Simulation summary

monoclinic CaAg₂CrF₈ in #10 by r2SCAN+U -> magnetic moment at the Ag site -0.31 μB, magnetic moment at the Cr site 2.38 μB
monoclinic Na₂Cr₂USe₆ in #12 by r2SCAN -> magnetic moment at the Cr site 2.99 μB, magnetic moment at the U site 2.00 μB